Calculated properties

PET-OMat-S (machine-learned potential) gives MgIn2GeN4 [#121] a V/N of 14.0 A^3/atom.
PBEsol gives Ni7PdAl4 [#6] an E_f of -0.54 eV atom⁻¹.